Simulation summary

crystal; symmetry; case; method; remark; result
bare Co(0001); -; ordered monolayer of the carboxylic acid C19H38O2 (R-COOH → RCOO* + ½ H2, R = octadecyl), 4.76 molecules per nm², 1 per cell; rev-vdW-DF2; -; "number of gauche torsions along the tails, N_g 0 per cell; avg. no. of bonds to substrate 2 per molecule; average O(molecule)–Co(surface) bond distance 1.97 angstrom"
α-quartz SiO2(10-10) with 7.6 vicinal silanols per nm², after replacing 0.8 OH per nm² by F; -; cell area 1.31 nm²; r²SCAN+rVV10; -; ΔE_vac vs. the unmodified surface (referenced to the potential deep in the slab) 0.09 eV
clean Ge(100)-p(2×2) surface with asymmetric dimers; -; "Pt atom (in C8H13Pt; bonded to 7 C, and to Ge of the surface) of reacted Pt(MeCp)Me3 (split into C8H13Pt (on Ge) and CH3 (on Ge)), surface concentration Γ = 0.78 nm⁻²"; r²SCAN on r²SCAN+rVV10 geometries; other products may be lower; "ground-state partial charge on Pt from Bader analysis 0.21 e; final-state Bader charge of Pt, including the core-hole charge 0.23 e; Bader electrons gained by the adsorbate upon core-hole creation (overestimates the charge transfer) 0.41"
wurtzite GaN; -; Sn–Ca defect pair (SnGa–CaGa), charge 0, atom: Ca with 4 N at 2.21 to 2.26 Å, part of the defect; HSE06 ΔSCF on r²SCAN geometries; such values missed their lab check, which had only other elements; Ca 2p binding energy minus that of calcium substituting for gallium in charge state -1 0.41 eV
pristine Pt(111); -; ordered monolayer of the carboxylic acid C13H10O2 (R-COOH → RCOO* + ½ H2, R = biphenyl-4-yl), surface density 3.75 molecules per nm², 1 in each cell; rev-vdW-DF2; "this kind of calculation missed its lab check; such tilts were far too large"; chain tilt angle from the surface normal 30 deg
Nb at the Σ5 (310)[001] symmetric tilt grain boundary in fcc Rh; -; one solute atom per 0.91 nm²; r2SCAN meta-GGA; this method missed its lab check; E_seg at the most favorable segregation site, relative to a substitutional site in bulk Rh (negative if bound) -0.23 eV
a shorted capacitor of wurtzite Al0.67Sc0.33N (0001) between Mo(110) electrodes; -; 8 cation planes thick, ordered alloy with zigzag chains of the rarer cation, bcc Mo strained to fit the film, single domain, with 1/3 F added for each outermost cation at its top interface, at the top electrode; r²SCAN+rVV10; "this method missed its lab check; an interface reacted; includes any change in the interface's bonding"; "ΔΦ_B for electrons (P away from electrode − P toward electrode) -0.29 eV; screening length λ_eff -0.012 angstrom"
Si2N2O; -; nitrogen recoil atom, Si2N2O-type structure (a > b > c), 3 Si neighbours, 200 atoms, 0 K, knock-on launched ≈3° from [-100], 76° off the nearest bonded-neighbour direction, 0.2 Å impact parameter with the N atom 3.9 Å ahead, single 18.8 eV recoil; r²SCAN molecular dynamics; -; "instantaneous KE of the primary recoil (t = 2.8 fs) 17.37 eV; instantaneous KE of the primary recoil (t = 3.5 fs) 16.74 eV; instantaneous KE of the primary recoil (t = 5.65 fs) 14.46 eV; instantaneous KE of the primary recoil (t = 7.92 fs) 11.61 eV; instantaneous KE of the primary recoil (t = 12.22 fs) 6.41 eV; instantaneous KE of the primary recoil (t = 17.85 fs) 3.49 eV"
the gas-phase protolysis SiH(CH3)(OH)2 + H2O → SiH(OH)3 + CH4; -; -; transition-state theory with Eckart tunneling on ωB97M-V//ωB97X-D3(BJ); this method missed its lab check on rates; "log10 of the high-pressure-limit rate constant (cm³ molecule⁻¹ s⁻¹) at 100 °C -35.9; log10 of the high-pressure-limit rate constant (cm³ molecule⁻¹ s⁻¹) at 200 °C -31.5; log10 of the high-pressure-limit rate constant (cm³ molecule⁻¹ s⁻¹) at 300 °C -28.6; log10 of the high-pressure-limit rate constant (cm³ molecule⁻¹ s⁻¹) at 400 °C -26.5"
Si40O40N18C10H14 model of amorphous SiOCN with 11 at.% hydrogen; -; reaction Si-O + HBr → Si-Br + H-O of one molecule with one Si-O bond, typical-bond average, N = 3; r²SCAN+rVV10; "this method missed its lab check on reaction energies; the glass is a bond-switching model; many such bonds gave no path; at some sites the attacked bond doesn't fully break"; ΔE_r with respect to the isolated gas molecule and the empty glass host (exothermic if < 0) 1.58 eV
protolytic ligand substitution of ScCl3(g) with CH3C(O)OH(g) that produces Sc(CH3C(O)O)Cl2(g) and releases HCl(g); -; -; PW6B95-D3(BJ)//ωB97X-D3(BJ); the same calculation in ωB97M-V missed its lab check on transition metals' reaction enthalpies; enthalpy change of the reaction at 298 K -67.0 kJ/mol
wurtzite BeO; -; F replacing O (FO), M_tot = 1 μ_B at q = -2, M_tot = 0 μ_B at q = -3, metastable state at q = -2; DD-r²SCAN; "it has rearranged away from the named sites; one charge is never the lowest (negative U)"; "mass-weighted displacement ΔQ between charge states -2 and -3 4.68 amu^½ Å; maximum displacement of any atom between the q = -2 and q = -3 geometries 0.86 angstrom"
amorphous phase of In-Ga-Zn-O with 2:1:3 cation stoichiometry; -; "Zn atom (neighbours O at 1.85, 1.87 and 2.10 Å; nearest metal Zn at 2.64 Å; 2.03 Å from the defect) at an O vacancy with one H 3.5 Å away (charge 0; as H on metal; the missing O was bonded to 1 Ga and 3 Zn; the metals nearest to the vacant site are Zn at 1.6 Å, Zn at 2.0 Å, Zn at 2.0 Å, Zn at 2.2 Å and Zn at 3.2 Å)"; HSE06 on r²SCAN geometries; "a learned potential made the glass; this form is never the stable one in HSE06"; "site-projected s spin magnetisation (PAW sphere) 0.011 electrons; spin-up minus spin-down p occupancy of the atom's PAW sphere 0.025 electrons; d-projected spin population within the atomic PAW sphere 0.016 electrons"
isolated Pt adatom on fully H-terminated diamond(111), one H per top C atom; -; -; HSE06//r²SCAN+rVV10; "the same calculation in r2SCAN+rVV10 missed its lab check on barriers; it has partly or wholly broken a bond of the surface"; activation energy for adatom hopping along the easiest direction 1.425 eV
MgO; Fm-3m; Na on Mg's site next to a vacancy of Mg, charge 0, spin 3/2, about Cs symmetry, nucleus: O with 4 Mg at 2.02 to 2.17 Å and 1 Na at 2.25 Å, with the most spin, mean of 2 alike; PBEsol on HSE06 geometries; -; "isotropic ¹⁷O HFCC -7.47 MHz; electron–nuclear dipolar coupling constant T for ¹⁷O (A∥ = A_iso + 2T) -22.8 MHz; ¹⁷O C_Q -8.36 MHz; Voronoi spin population of the atom 0.554 electrons"
amorphous ternary oxide containing indium and zinc in a mole ratio of 1 to 2; -; "O atom (bonded to 2 In and 2 Zn; 2.52 Å from the defect) at an O vacancy holding one H (charge +1; as H on metal; the missing O was bonded to 1 In and 3 Zn; nearest metals Zn at 1.9 Å, Zn at 2.0 Å, In at 2.3 Å, Zn at 2.6 Å and Zn at 3.4 Å)"; r2SCAN meta-GGA; "such values missed their lab check; a learned potential made the glass"; "C_Q (e²qQ/h) of ¹⁷O 2.02 MHz; EFG tensor asymmetry 0.71"
β-Si3N4(0001) with 6.0 NH2 and 6.0 NH per nm²; -; "C atom (in C6H18N3Zr; bonded to 2 H, N and C; one of 2 alike) of the adsorbed product of the step N-Zr(NEtMe)3* + NH3 → N-Zr(NH2)(NEtMe)2* + HNEtMe (earlier: Zr(NEtMe)4 binds at N-H and loses NEtMe as HNEtMe), coverage 0.67 per nm²"; r²SCAN ΔSCF on r²SCAN+rVV10 geometries; "not checked against measurements; the product may have lower forms"; "C 1s binding energy shift relative to the C bonded to 2 H, N and C in Zr(NEtMe)4 vapor -1.53 eV; initial-state part of the C 1s shift (relative to C bonded to 2 H, N and C in gaseous Zr(NEtMe)4) -0.68 eV; final-state (screening) part of the C 1s shift (relative to C bonded to 2 H, N and C in gaseous Zr(NEtMe)4) -0.85 eV"
a single Pd adatom on Ir(111); -; -; transition-state theory on r²SCAN+rVV10; this method missed its lab check on barriers; "hop frequency per pathway in the easiest direction at 25 °C 9.4e+08 s⁻¹; hop frequency per pathway in the easiest direction at 100 °C 4.3e+09 s⁻¹; hop frequency per pathway in the easiest direction at 250 °C 2.5e+10 s⁻¹; hop frequency per pathway in the easiest direction at 400 °C 6.5e+10 s⁻¹"
aqueous cleavage of the Si-O bond of Si(OSi(OH)3)(OH)2-OSi(OH)3 (a cluster model of SiO2) by water (helped by H3PO4); -; 3 added explicit waters, c(etchant) = 1 mol/L, along the associative path; PBE0-D3(BJ)/SMD//B3LYP-D4; "this method missed its lab check; the change with temperature is unreliable"; "log10 of the reaction rate per bond in 1/s from the Eyring equation at 80 °C with 1 M etchant 0.9; log10 of the reaction rate per bond in 1/s from the Eyring equation at 160 °C with 1 M etchant 0.6"
Hf0.5Zr0.5O2, polar orthorhombic Pca21 structure, O sublattice 1.56% vacant with no charge compensation; -; (111) layer under equibiaxial strain of -2%, one Hf16Zr16O63 special quasi-random cell, domain-wall-free switching through Pbcm with oxygen displaced across the cation layers; HSE06 on r²SCAN+rVV10 geometries; not checked against measurements; transition-state energy for polarization switching, relative to the initial polar state 155.3 meV per formula unit
zinc-blende InP; F-43m; P on In's site next to P on In's site, charge +1, spin 1/2, about C1 symmetry, nucleus: P with 3 In at 2.55 to 2.56 Å and 1 P at 2.63 Å, with the most spin; HSE06 hybrid DFT; this charge is never the stable one; "Voronoi spin population of the atom 0.331 electrons; l = 0 projected spin population in the atom's PAW sphere 0.046 electrons; site-projected net spin of p character (PAW sphere) 0.151 electrons; d-orbital spin population in the atom's PAW sphere 0.003 electrons"
Ga substituted at the W position in non-crystalline WSi2; -; arithmetic mean over sites; r2SCAN meta-GGA; "not checked against measurements; a learned potential made the glass"; ΔE_sub, reference: bulk Ga, bulk W 1.56 eV
rutile GeO2; P4_2/mnm; Cd replacing Ge (CdGe), spin magnetic moments of 1 and 0 μB in charge states -1 and -2, respectively; HSE06 hybrid DFT; such energies were too low in their lab check; "vertical emission energy for radiative electron capture at charge state -1 1.56 eV; vertical optical transition energy for electron ionization at q = -2 3.07 eV; vertical PL energy, valence band hole captured by the defect at q = -2 0.70 eV; vertical absorption energy for exciting a valence band electron to the defect at charge -1 2.21 eV"
amorphous In-Ga-Zn oxide (In:Ga:Zn = 5:1:3); -; O atom (bonded to 1 In and 2 Ga at 1.86 to 2.18 Å), defect-free, quenched sample 6; r2SCAN meta-GGA; "such values missed their lab check; a learned potential made the glass; the sign means little, as η is near 1"; "C_Q (e²qQ/h) of ¹⁷O -4.77 MHz; EFG tensor asymmetry 0.90"
formation of Si(CH3)3(OOH) and SiH3(NH2) from Si(CH3)3(NHSiH3) and H2O2 in aqueous solution; -; non-ionized species at 1 mol·L⁻¹ in pure water, solvent not modeled explicitly; ωB97M-V/SMD//B3LYP-D4; checked against only a few measurements; "ΔG of reaction (25 °C) -27.1 kJ/mol; electronic reaction energy ΔE -24.5 kJ/mol"
InAlP2 in the P-4m2 structure with 12.5% Mg occupancy of the In sublattice (1.4×10²¹ cm⁻³); -; ordered alloy supercell, periodic charge-neutral doping, pristine r2SCAN lattice constants, SOC not included; r2SCAN meta-GGA; not checked against measurements; "doped-to-undoped band velocity ratio at the Fermi surface, corrected for supercell band folding 0.91; spectral weight of the unfolded band at the Fermi surface 89 %; relative Mg weight in the band's Fermi-surface states 1.2 %; host band weight on the substitution site before doping (at the Fermi surface) 2.2 %"
interstitial carbon in the subsurface region of TiN(100); -; 1.4 × 10¹⁴ C atoms/cm², most stable position down to a depth of 2.15 Å; rev-vdW-DF2; a host atom moved far off its site; "h_C above the clean-surface top atomic plane 0.32 angstrom; C–N nearest-neighbour distance 1.33 angstrom; C–Ti nearest-neighbour distance 2.16 angstrom; Bader charge on C -0.54 e"
c-Si; -; S–Pt defect pair (SSi–PtSi), charge +1, spin 1/2, about C1 symmetry, nucleus: Si with 4 Si at 2.35 to 2.37 Å, 3.86 Å from the atom with the most spin, mean of 2 alike; DD-PBE0 on HSE06 geometries; -; Voronoi spin population of the atom 0.042 electrons
SiH3N(CH3)2* → SiH2N(CH3)2* + H* on the Si-terminated Mo3Si(110) surface with 3.7 PF3/nm² preadsorbed; -; A = 1.35 nm²; harmonic transition-state theory on RPBE//rev-vdW-DF2; "the layer rearranges into a higher form than its reference, and a lower one may exist; may be too fast, as any rise to the separated fragments isn't counted"; base-10 logarithm of the reaction probability per incident gas molecule at 300 °C, if not blocked by the layer -11.2
HCl-mediated In–N bond scission in the InN model cluster In(OH)F(H2O)-NHIn(OH)2(H2O) in water; -; pathway with the new ligand coordinating to the metal first, 3 additional explicit waters, preformed etchant complex at 1 mol/L; ωB97M-V/SMD//B3LYP-D4; "this method missed its lab check; the metal has fewer neighbors than in many solids, so may react far more easily than its film; the metal may hold too few waters; ωB97M-V's barriers on metals are below measured ones; forms with a further bridge, which can be much lower, were left out"; "continuum solvation term of the activation Gibbs energy ΔG‡ at 25 °C -0.8 kJ/mol; zero-point vibrational energy (ZPVE) contribution to the Gibbs energy of activation at 25 °C -2.5 kJ/mol; thermal enthalpy contribution to the Gibbs free energy of activation at 25 °C -3.4 kJ/mol; contribution of the entropy of activation to ΔG‡ at 25 °C (−TΔS‡) 6.6 kJ/mol"
ZrN; Fm-3m; in biaxial tension in (111), equal strains in the plane, free along its normal; r2SCAN meta-GGA; -; "average in-plane true stress at 0.8% biaxial strain 3.61 GPa; average in-plane true stress at 2% biaxial strain 8.78 GPa; average in-plane true stress at 4% biaxial strain 17.0 GPa; average in-plane true stress at 6% biaxial strain 24.4 GPa; average in-plane true stress at 8% biaxial strain 30.8 GPa; average in-plane true stress at 10% biaxial strain 36.2 GPa"
Ta-doped InGaZnO4 (R3m, 6.25% of Zn sites, 7.7×10²⁰ cm⁻³); -; periodically doped crystal, Ga and Zn segregated by layer, neutral dopants in a C_s configuration, cell held at the pristine r2SCAN size and shape, no spin-orbit interaction; LAK on r²SCAN geometries; not checked against measurements; Fermi level position above the CBM (pristine host, same electron density, compensating jellium) 1.708 eV